With r2SCAN+rVV10, we obtain for Pnma NiSi(111) on P42/mnm GeO2(100) a shortest distance across of 1.69 Å and an interface dipole of -0.98 eV.